{"compound": "Y₆UO₁₂", "space_group": "R3̄, rhombohedral", "system": "electrons in the conduction band", "method": "r2SCAN+SOC", "remark": "The electrons are so heavy that they may hop rather than move in bands, which the calculation assumes", "Seebeck coefficient (1e+18 cm⁻³ doping, 300 K) [uV/K]": -754, "Seebeck coefficient (1e+19 cm⁻³ doping, 300 K) [uV/K]": -556, "Seebeck coefficient (1e+20 cm⁻³ doping, 300 K) [uV/K]": -356, "Seebeck coefficient (1e+21 cm⁻³ doping, 300 K) [uV/K]": -148}
{"compound": "CuTaO₃", "space_group": "C2/m, monoclinic", "system": "p-type transport", "method": "HSE06+SOC", "remark": "The holes are so heavy that they may hop rather than move in bands, which the calculation assumes", "(S²σ/τ)_max at room temperature [×10¹⁰ W/(m K² s)]": 3.5, "(S²σ/τ)_max at T = 600 K [×10¹⁰ W/(m K² s)]": 3.5, "(S²σ/τ)_max at T = 900 K [×10¹⁰ W/(m K² s)]": 4.0}